DFT results

Within rev-vdW-DF2, the reaction HN(CH3)2* → N(CH3)2* + H* on Al-terminated D023-ZrAl3(110) (remark: not checked against measurements) is found to have a reaction energy for separately adsorbed reactants and products of -0.67 eV.

The etch step (*Ge)SiBr3 → *GeBr + SiBr2(g) (SiBr2 leaving) on H-covered Ge(111) with one adatom bound to each topmost Ge (simulation cell of 1.25 nm²) was studied in HSE06-D3(BJ)//r2SCAN+rVV10 (remark: r2SCAN+rVV10 missed its lab check on desorption), where its rxn energy (to sep. products) equals 2.24 eV and its desorption energy E$_{des}$ of the volatile product equals 0.72 eV.

Within RPBE//rev-vdW-DF2, N2H4(ads) → NH2NH(ads) + H(ads) on Ir(111) at a CH2CHCH2 precoverage of 2.9 nm⁻² (1.03 nm² surface supercell) (remark: not checked against measurements; the layer rearranges into a higher form than its reference, and a lower one may exist) is found to have a reaction energy for separately adsorbed reactants and products of 0.09 eV.

The etch step (*N)2Si(OH)2 + H2O(g) + H2O(g) → (*N)Si(OH)3 + *NH + H2O(g) (H2O breaking the Si-N back bond, with a second H2O as the proton's relay; once the site has reacted with 1 H2O) on Si$_3$N$_4$ (amorphous, surface NH$_2$: 4.3 nm⁻², surface NH: 4.3 nm⁻²) (attack on the 1.74 Å bond of the Si with pre-reaction bonds to O (1.65, 1.66 Å) and N (1.74, 1.74 Å), in a cell of 1.16 nm²) was studied in rev-vdW-DF2//r2SCAN+rVV10 (remark: not checked against measurements; its edge-sharing tetrahedra may be unusually reactive; one patch of a glass that a learned potential made; one site of one small amorphous model; the surface is metastable, as it has a lower form), where its reaction energy from separated reactants to separated products equals -0.21 eV and its energy of the adsorbed products relative to the separated reactants equals -0.56 eV.

the reaction Ti(NH2)Cp2* → Ti(NH2)(Cp)* + (Cp)* on N/Ti-terminated TiN(100) was studied in r2SCAN+rVV10//rev-vdW-DF2 (remark: this method puts whole depositions too far uphill), where its reaction energy for separately adsorbed reactants and products equals -0.02 eV.

the elementary step SiH$_3$CH$_3$* → CH$_3$* + SiH$_3$* on the Si-terminated tetragonal MoSi$_2$(112) slab bearing 2.4 (CH$_3$)$_3$CN species per nm² (in-plane cell area 1.65 nm²) was studied in r2SCAN+rVV10//rev-vdW-DF2 (remark: not checked against measurements), where its reaction energy for separately adsorbed reactants and products equals -0.61 eV.

the decomposition of SiClI* into SiCl* and I* over Ni/Si-terminated NiSi(010) (lattice constants ordered b < a < c) was studied in optB88-vdW//rev-vdW-DF2 (remark: not checked against measurements), where its reaction energy for separately adsorbed reactants and products equals -0.29 eV.

the reaction Hf(NH)F4* → Hf(NH)F3* + F* on Hf/N-terminated HfN(100) was studied in optB88-vdW//rev-vdW-DF2 (remark: this method puts whole depositions too far uphill), where its reaction energy for separately adsorbed reactants and products equals 0.44 eV.

Within optB88-vdW//rev-vdW-DF2, the elementary step Ni(CH$_2$CHCH)* → CH$_2$CHCH* + Ni* on an Al/Ni-terminated NiAl(110) slab carrying 6.4 preadsorbed Al(CH$_3$) per nm² (in-plane cell area 0.94 nm²) (remark: this method puts whole depositions too far uphill; the layer rearranges into a higher form than its reference, and a lower one may exist; an adsorbed state may be short-lived) is found to have a reaction energy for separately adsorbed reactants and products of 0.00 eV.

Within RPBE//r2SCAN+rVV10, the etch step (*Ge)GeF3 + F(g) → *Ge• + GeF4(g) (F• breaking the last Ge-Ge back bond; once the site has reacted with 2 F2) on 2×1-reconstructed Si$_{0.5}$Ge$_{0.5}$(100) surface, one F per dimer atom (surface area of 1.22 nm² per cell) (remark: not checked against measurements; one random arrangement of the alloy; other bonds change too) is found to have a reaction energy from the separated reactants to the separated products of -3.73 eV, a reaction energy before product desorption, relative to the separated reactants of -3.41 eV and a desorption energy of the volatile product of -0.32 eV.

the reaction CHCHC(CC)CC* → CCHC(CC)CC* + H* on Al/Ru-terminated RuAl(110) was studied in r2SCAN+rVV10//rev-vdW-DF2 (remark: not checked against measurements; the slab's lower magnetic state isn't used), where its reaction energy for separately adsorbed reactants and products equals -0.34 eV.

Within rev-vdW-DF2, the reaction Rh(CH2CHCH2)2* + O* → Rh(CH2CHCH2)(CH2CHCH)* + OH* on Rh(100) (remark: this method puts whole depositions too far uphill) is found to have a reaction energy for separately adsorbed reactants and products of -0.23 eV.

The reaction O-H* + O-SiH(NMe2)2* → (O)2SiH(NMe2)* + HNMe2 (later ligand exchange; following O-H* + SiH(NMe2)3 → O-SiH(NMe2)2* + HNMe2; the grafted Si is bonded to one O of the surface) on hydroxylated α-Al2O3(0001), with 15.3 bridging OH per nm² (1.37 nm² cell) was studied in HSE06-D3(BJ)//r2SCAN+rVV10 (remark: not checked against measurements), where its best-site reaction energy, products separated equals 0.16 eV.

the reaction H2* + Cl* → HCl* + H* on Al/Co-terminated CoAl(110) precovered with 7.7 Cl per nm² (0.91 nm² cell) was studied in r2SCAN+rVV10//rev-vdW-DF2 (remark: not checked against measurements; it may split as it lands; the slab's lower magnetic state isn't used), where its reaction energy for separately adsorbed reactants and products equals 0.07 eV.

Within optB88-vdW//rev-vdW-DF2, the reaction Al(CH3)2Cl* + NiCl2* → Al(CH3)2Cl2* + NiCl* on Al-terminated Ni2Al3(10-11) (remark: this method puts whole depositions too far uphill) is found to have a reaction energy for separately adsorbed reactants and products of 0.01 eV.

HCOOH* → COOH* + H* on Ru(0001) at a MeCp precoverage of 1.9 nm⁻² (in-plane cell area 1.59 nm²) was studied in RPBE//rev-vdW-DF2 (remark: not checked against measurements), where its reaction energy for separately adsorbed reactants and products equals -0.64 eV.

The reaction In(CH3)2* → InCH3* + CH3* (decomposition of an adsorbed fragment; the group's CH3 moves to a surface In atom that is three or more bonds from its site, and its In atom bonds to a surface In atom that is bonded to its site) at two bonded surface atoms (In-CH3 and As-In(CH3)2) on InAs (110) surface, otherwise clean (A = 1.57 nm² per surface cell) was studied in r2SCAN+rVV10 (remark: not checked against measurements), where its reaction energy, E(products) − E(reactants) equals 0.36 eV and its reaction energy for forming the product at the most favourable site found equals 0.13 eV.

Within rev-vdW-DF2, the reaction SiCl2I* → SiCl2* + I* on Co/Si-terminated CoSi2(110) (remark: not checked against measurements) is found to have a reaction energy for separately adsorbed reactants and products of -0.02 eV.

Si$_3$H$_8$* scission to SiH$_3$SiH$_2$SiH$_2$* + H* over Ni-terminated δ-phase Ni$_2$Si (100) (lattice axes b < a < c) carrying 2.9 preadsorbed CH$_2$CHCH$_2$ per nm² (in-plane cell area 1.05 nm²) was studied in rev-vdW-DF2 (remark: not checked against measurements; the layer rearranges into a higher form than its reference, and a lower one may exist; an adsorbate has partly split; it may split as it lands), where its reaction energy for separately adsorbed reactants and products equals -0.15 eV.

HCOOH* dissociation to COOH* + H* at the (111) surface of platinum was studied in optB88-vdW//rev-vdW-DF2 (remark: not checked against measurements), where its reaction energy for separately adsorbed reactants and products equals -0.34 eV.

The reaction Si-C + HCl → Si-Cl + H-C of one molecule with one Si-C bond in Si$_{46}$N$_{32}$C$_{26}$H$_{28}$ model of a-SiCN:H at 21 at% H (mean from a sample of 2 typical bonds) was studied in r2SCAN on r2SCAN+rVV10 geometries (remark: the same calculation in r2SCAN+rVV10 missed its lab check on reaction energies; the glass is a bond-switching model; this glass's gap and easiest reactions may be those of defects; many such bonds gave no path), where its energy of the product minus that of the free molecule plus the empty glass equals -0.25 eV.

Within r2SCAN+rVV10, the reaction O-AlMeCl* + NH2 → O-AlCl(CH2)* + NH3 (hydrogen abstraction by a radical; following O-H* + AlMe2Cl → O-AlMeCl* + CH4; the grafted Al is bonded to one O and one OH of the surface) on α-cristobalite SiO2(101) with 4.9 single silanols per nm² (1.63 nm² cell) (remark: not checked against measurements) is found to have a reaction energy from separated reactants to separated products of -0.34 eV, a ΔE (separated reactants → adsorbed products, before desorption) of -0.45 eV and an E$_{des}$ of the gas-phase product of 0.11 eV.

Within RPBE//rev-vdW-DF2, the reaction Pt(PF3)2* → Pt(PF3)* + PF3* on Si-terminated PtSi(011) (axes b < a < c) precovered with 10.1 Si per nm² (in-plane cell area 1.58 nm²) (remark: this method puts whole depositions too far uphill) is found to have a reaction energy for separately adsorbed reactants and products of 0.34 eV.

Within rev-vdW-DF2, the reaction Si$_3$H$_8$* → SiH$_3$SiH$_2$* + SiH$_3$* on Co/Si-terminated CoSi(100) precovered with 3.4 CH$_2$CHCH$_2$ per nm² (in-plane cell area 1.17 nm²) (remark: not checked against measurements; the layer rearranges into a higher form than its reference, and a lower one may exist; it may split as it lands) is found to have a reaction energy for separately adsorbed reactants and products of -0.67 eV.